{"formula": "bare tungsten(110)", "case": "reaction [C6H5N]H* + HfCp2Me2 → [C6H5N]Hf(C5H5)2Me* + CH4 (HfCp2Me2 = bis(cyclopentadienyl)dimethylhafnium) at a full inhibitor layer of aniline (bound by aniline → C6H6N* + ½ H2; 2.0 per nm²), supercell area of 1.48 nm²", "xc": "rev-vdW-DF2//r2SCAN+rVV10", "remark": "not checked against measurements", "energy of the transition state with respect to the separated reactants [eV]": 0.14, "surface reaction barrier starting from the adsorbed state [eV]": 0.96, "reaction energy with the products still adsorbed, referenced to the separated reactants [eV]": -1.84, "ΔE, separated reactants → separated products [eV]": -1.64}
{"formula": "amorphous HfO₂ with 6.7 OH per 100 Å² of surface", "case": "reaction O-[C5H13O2Si]* + Hf(NMe2)4 → O-Hf(NMe2)3* + [C5H13O2Si]NMe2* (Hf(NMe2)4 = tetrakis(dimethylamido)hafnium) at a full inhibitor layer of trimethoxy(propyl)silane (bound by Si(nPr)(OMe)3 + H* → SiC5H13O2* + CH4O; 2.5 per nm²), less one molecule per cell,, supercell area of 1.19 nm²", "xc": "rev-vdW-DF2//r2SCAN+rVV10", "remark": "not checked against measurements; from a constrained structure, not a true saddle; one patch of a glass that a learned potential made; the true top may be higher", "energy of the transition state with respect to the separated reactants [eV]": 0.69, "surface reaction barrier starting from the adsorbed state [eV]": 1.48}
{"formula": "amorphous SiO2 with 4.1 OH per nm²", "case": "reaction O-H* + Ru(tmm)(CO)3 → O-Ru(CO)3(tmm·H)* (Ru(tmm)(CO)3 = tricarbonyl(trimethylenemethane)ruthenium) at a full inhibitor layer of pivalic acid (bound by tBuCOOH + OH* → C5H9O2* + H2O; 2.8 per nm²), less one molecule per cell,, 1.45 nm² cell", "xc": "rev-vdW-DF2//r2SCAN+rVV10", "remark": "not checked against measurements; an unconfirmed saddle; one patch of a glass that a learned potential made; the slab has a lower form", "energy of the transition state with respect to the separated reactants [eV]": 1.00, "surface reaction barrier starting from the adsorbed state [eV]": 1.64, "ETS(inhibited) − ETS(uninhibited), each at its best site [eV]": 0.76}
{"formula": "amorphous TiO₂ with 4.1 OH per 100 Å² of surface", "case": "reaction [C2H5O]* + Ru(tmm)(CO)3 → [C2H5O]Ru(tmm)(CO)2* + CO (Ru(tmm)(CO)3 = tricarbonyl(trimethylenemethane)ruthenium) at a full inhibitor layer of ethanol (bound by EtOH + OH* → C2H5O* + H2O; 4.1 per nm²), supercell area of 1.46 nm²", "xc": "HSE06-D3(BJ)//r2SCAN+rVV10", "remark": "not checked against measurements; an unconfirmed saddle; one patch of a glass that a learned potential made", "energy of the transition state with respect to the separated reactants [eV]": 0.96, "surface reaction barrier starting from the adsorbed state [eV]": 1.73}
{"formula": "a-MoO₃ surface (4.1 OH nm⁻²) representing the native oxide of molybdenum", "case": "reaction O-H* + Ru(tmm)(CO)3 → O-Ru(CO)3(tmm·H)* (Ru(tmm)(CO)3 = tricarbonyl(trimethylenemethane)ruthenium) at a full inhibitor layer of 3-hexyne (bound by hexyne + H* → C6H11*; 2.7 per nm²), supercell area of 1.46 nm²", "xc": "r2SCAN+rVV10", "remark": "not checked against measurements; a structure isn't fully relaxed; from a constrained structure, not a true saddle; one patch of a glass that a learned potential made", "energy of the transition state with respect to the separated reactants [eV]": 1.44, "surface reaction barrier starting from the adsorbed state [eV]": 1.98, "ETS(inhibited) − ETS(uninhibited), each at its best site [eV]": 1.39}
{"formula": "bare ruthenium(0001)", "case": "reaction Ru(tmm)(CO)3 → Ru(tmm)(CO)3* (between the inhibitors; Ru(tmm)(CO)3 = tricarbonyl(trimethylenemethane)ruthenium) at a full inhibitor layer of butylamine (bound by BuNH2 → C4H10N* + ½ H2; 2.5 per nm²), supercell area of 1.57 nm²", "xc": "r2SCAN+rVV10", "remark": "not checked against measurements; the inhibitors move aside, over an unknown barrier; the top may be a constrained point on the way into the layer", "energy of the transition state with respect to the separated reactants [eV]": 0.29, "surface reaction barrier starting from the adsorbed state [eV]": 0.93}
{"formula": "a-Si₃N₄ with 4.3 NH₂/nm² and 4.3 NH/nm²", "case": "reaction [C6H4N3]* + MoO2Cl2 → Cl* + [C6H4N3]MoO2Cl at a full inhibitor layer of benzotriazole (bound by benzotriazole + NH2* → C6H4N3* + NH3; 3.4 per nm²), supercell area of 1.16 nm²", "xc": "ωB97M-V//r2SCAN+rVV10", "remark": "not checked against measurements; an unconfirmed saddle; its edge-sharing tetrahedra may be unusually reactive; one patch of a glass that a learned potential made; the slab has a lower form", "energy of the transition state with respect to the separated reactants [eV]": 0.51, "surface reaction barrier starting from the adsorbed state [eV]": 1.40}
{"formula": "pristine TiN(100)", "case": "reaction RuO4 → RuO4* (between the inhibitors) at a full inhibitor layer of benzotriazole (bound by benzotriazole → C6H4N3* + ½ H2; 5.0 per nm²), supercell area of 1.78 nm²", "xc": "rev-vdW-DF2//r2SCAN+rVV10", "remark": "not checked against measurements; the top may be a constrained point on the way into the layer", "energy of the transition state with respect to the separated reactants [eV]": 2.47}
{"formula": "amorphous Ta2O5 with 4.7 OH per nm²", "case": "reaction O-[C3H9Si]* + MoO2Cl2 → O-MoOCl2(O[C3H9Si])* at a full inhibitor layer of (dimethylamino)trimethylsilane (bound by SiMe3(NMe2) + H* → SiC3H9* + C2H7N; 3.9 per nm²), 1.27 nm² cell", "xc": "ωB97M-V//r2SCAN+rVV10", "remark": "not checked against measurements; one patch of a glass that a learned potential made; the slab has a lower form", "energy of the transition state with respect to the separated reactants [eV]": 1.85, "surface reaction barrier starting from the adsorbed state [eV]": 2.29, "reaction energy with the products still adsorbed, referenced to the separated reactants [eV]": 0.34}
{"formula": "amorphous Al₂O₃ with 7.2 OH per 100 Å² of surface", "case": "reaction W(CO)6 → W(CO)5* + CO at a full inhibitor layer of (dimethylamino)trimethylsilane (bound by SiMe3(NMe2) + H* → SiC3H9* + C2H7N; 2.7 per nm²), less one molecule per cell,, supercell area of 1.11 nm²", "xc": "ωB97M-V//r2SCAN+rVV10", "remark": "not checked against measurements; one patch of a glass that a learned potential made; the slab has a lower form", "energy of the transition state with respect to the separated reactants [eV]": 0.72, "surface reaction barrier starting from the adsorbed state [eV]": 1.48, "ETS(inhibited) − ETS(uninhibited), each at its best site [eV]": 0.14, "reaction energy with the products still adsorbed, referenced to the separated reactants [eV]": -0.32, "ΔE, separated reactants → separated products [eV]": -0.05}
{"formula": "bare copper(111)", "case": "reaction C6H13S* + H2 → HexSH + H* at a full inhibitor layer of hexanethiol (bound by HexSH → C6H13S* + ½ H2; 6.1 per nm²), supercell area of 1.48 nm²", "xc": "optB88-vdW//r2SCAN+rVV10", "remark": "r2SCAN+rVV10 missed its lab check on layers' densities and losses; a higher saddle may lie on the way", "energy of the transition state with respect to the separated reactants [eV]": 1.22, "maximum barrier from a local minimum on the reaction path [eV]": 0.85}
{"formula": "bare molybdenum(110)", "case": "reaction Ru(tmm)(CO)3 → Ru(tmm)(CO)2* + CO* (Ru(tmm)(CO)3 = tricarbonyl(trimethylenemethane)ruthenium) at a full inhibitor layer of trimethoxy(propyl)silane (bound by Si(nPr)(OMe)3 → SiC5H13O2* + CH2O* + ½ H2; 2.0 per nm²), less one molecule per cell,, supercell area of 1.54 nm²", "xc": "r2SCAN+rVV10", "remark": "not checked against measurements; the inhibitors move aside, over an unknown barrier", "energy of the transition state with respect to the separated reactants [eV]": -4.76, "surface reaction barrier starting from the adsorbed state [eV]": 0.72, "ETS(inhibited) − ETS(uninhibited), each at its best site [eV]": 0.59, "reaction energy with the products still adsorbed, referenced to the separated reactants [eV]": -4.76}
{"formula": "a-SiN:H with 20 at.% H (Si₄₄N₆₂H₂₆ model)", "case": "reaction Si-H + HF → Si-F + H2 of one molecule with one Si-H bond, single representative bond, r = 1.47 Å, attacked Si: r(Si-H) = 1.47 Å, r(Si-N) = 1.72/1.75/1.85 Å, leaving H: bound to 1 Si", "xc": "rev-vdW-DF2 on r2SCAN+rVV10 geometries", "remark": "barely checked against measurements; the glass is a bond-switching model; probably about 0.2 eV too low, to judge by coupled cluster on molecules", "relative TS energy ΔETS (w.r.t. the gas-phase reactant and guest-free glass) [eV]": 1.23}
{"formula": "a-SiCN:H with 39 at.% H (modeled as Si₃₆N₂₂C₂₈H₅₄)", "case": "reaction Si-H + HF → Si-F + H2 of one molecule with one Si-H bond, for one typical Si–H bond of length 1.49 Å, with Si bound to 1 H and 3 C and the departing H bound to 1 Si", "xc": "PBE0-D3(BJ) on r2SCAN+rVV10 geometries", "remark": "barely checked against measurements; the glass is a bond-switching model; probably about 0.2 eV too low, to judge by coupled cluster on molecules", "relative TS energy ΔETS (w.r.t. the gas-phase reactant and guest-free glass) [eV]": 1.33, "reaction barrier measured from the molecule's most stable state beside the bond [eV]": 1.67}